Crystal & Space group & Functional & Result \\
\hline
Sr$_3$MoO$_6$ & R$\bar{3}$, No. 148 & r2SCAN & crystal density 4.74 g/cm³; energy above the lowest-energy combination of other phases 27 meV atom⁻¹; E$_{coh}$ per atom 5.65 eV atom⁻¹ \\
Fe$_2$ThO$_4$ & I4$_1$/amd, No. 141 & r²SCAN+U & crystal density 7.21 g/cm³; energy above the lowest-energy combination of other phases 186 meV atom⁻¹ \\